First-principles data

1. GeSbSe glass (atomic ratio Ge:Sb:Se = 17:35:48): r2SCAN+rVV10 (remark: a learned potential made the glass; this method failed its lab check; its conductivities tend to be low) Allen-Feldman thermal conductivity at 300 K 0.150 W/m·K, D_th at 300 K 0.113 mm²/s
2. SiCN:H glass (43 at.% Si, 9 at.% C, 27 at.% N and 21 at.% H, 2.401 g/cc): r2SCAN+rVV10 (remark: a learned potential made the glass; this method failed its lab check; its conductivities tend to be low) Allen-Feldman thermal conductivity at 300 K 0.846 W/m·K, D_th at 300 K 0.448 mm²/s
3. Zr–Hf–La–O–N glass (29 at.% Zr, 3.5 at.% Hf, 2.1 at.% La, 60.2 at.% O and 5.2 at.% N): r2SCAN+rVV10 (remark: a learned potential made the glass; this method failed its lab check; its conductivities tend to be low) Allen-Feldman thermal conductivity at 300 K 0.944 W/m·K, D_th at 300 K 0.386 mm²/s
4. amorphous H31B27C23N19 at 2.721 g/cm³: r2SCAN+rVV10 (remark: a learned potential made the glass; the glass is under strong stress; this method failed its lab check; its conductivities tend to be low) Allen-Feldman thermal conductivity at 300 K 1.72 W/m·K, D_th at 300 K 0.743 mm²/s
5. GeSbTe glass (atomic ratio Ge:Sb:Te = 34:31:35): r2SCAN+rVV10 (remark: a learned potential made the glass; this method failed its lab check; its conductivities tend to be low) Allen-Feldman thermal conductivity at 300 K 0.159 W/m·K, D_th at 300 K 0.124 mm²/s
6. Al–Si–O–N glass (26.4 at.% Al, 16.2 at.% Si, 28.7 at.% O and 28.7 at.% N): r2SCAN+rVV10 (remark: a learned potential made the glass; this method failed its lab check; its conductivities tend to be low) Allen-Feldman thermal conductivity at 300 K 1.40 W/m·K, D_th at 300 K 0.612 mm²/s
7. SnAsSbTe glass (atomic ratio Sn:As:Sb:Te = 8:50:12:30): r2SCAN+rVV10 (remark: a learned potential made the glass; this method failed its lab check; its conductivities tend to be low) Allen-Feldman thermal conductivity at 300 K 0.152 W/m·K, D_th at 300 K 0.114 mm²/s
8. amorphous Al50Hf39Sc11 oxynitride with 47% N: r2SCAN+rVV10 (remark: a learned potential made the glass; this method failed its lab check; its conductivities tend to be low) Allen-Feldman thermal conductivity at 300 K 0.840 W/m·K, D_th at 300 K 0.351 mm²/s
9. Al–Hf–O–N glass (20.1 at.% Al, 17.1 at.% Hf, 59.7 at.% O and 3.1 at.% N): r2SCAN+rVV10 (remark: a learned potential made the glass; this method failed its lab check; its conductivities tend to be low) Allen-Feldman thermal conductivity at 300 K 0.893 W/m·K, D_th at 300 K 0.361 mm²/s
10. Si–Ca–O–N glass (29.3 at.% Si, 8.8 at.% Ca, 50.7 at.% O and 11.1 at.% N): r2SCAN+rVV10 (remark: a learned potential made the glass; this method failed its lab check; its conductivities tend to be low) Allen-Feldman thermal conductivity at 300 K 0.876 W/m·K, D_th at 300 K 0.460 mm²/s
11. Ta–Al–Bi–O glass (19.1 at.% Ta, 9.1 at.% Al, 4.2 at.% Bi and 67.6 at.% O): r2SCAN+rVV10 (remark: a learned potential made the glass; this method failed its lab check; its conductivities tend to be low) Allen-Feldman thermal conductivity at 300 K 0.634 W/m·K, D_th at 300 K 0.296 mm²/s
12. amorphous Ge33Te47Se20: r2SCAN+rVV10 (remark: a learned potential made the glass; this method failed its lab check; its conductivities tend to be low) Allen-Feldman thermal conductivity at 300 K 0.130 W/m·K, D_th at 300 K 0.107 mm²/s
13. Si–B–Al–O–N glass (34.4 at.% Si, 2.3 at.% B, 1.9 at.% Al, 33.7 at.% O and 27.6 at.% N): r2SCAN+rVV10 (remark: a learned potential made the glass; this method failed its lab check; its conductivities tend to be low) Allen-Feldman thermal conductivity at 300 K 1.10 W/m·K, D_th at 300 K 0.577 mm²/s
14. BC glass (atomic ratio B:C = 44:56, 2.501 g/cc): r2SCAN+rVV10 (remark: a learned potential made the glass; this method failed its lab check; its conductivities tend to be low) Allen-Feldman thermal conductivity at 300 K 1.85 W/m·K, D_th at 300 K 0.801 mm²/s
15. Sn–Zn–Ga–Zr–O glass (16.7 at.% Sn, 7.8 at.% Zn, 7.4 at.% Ga, 5.2 at.% Zr and 62.8 at.% O): r2SCAN+rVV10 (remark: a learned potential made the glass; this method failed its lab check; its conductivities tend to be low) Allen-Feldman thermal conductivity at 300 K 0.885 W/m·K, D_th at 300 K 0.345 mm²/s
16. Zn–In–Si–O glass (35.6 at.% Zn, 6 at.% In, 4.6 at.% Si and 53.8 at.% O): r2SCAN+rVV10 (remark: a learned potential made the glass; this method failed its lab check; its conductivities tend to be low) Allen-Feldman thermal conductivity at 300 K 0.706 W/m·K, D_th at 300 K 0.274 mm²/s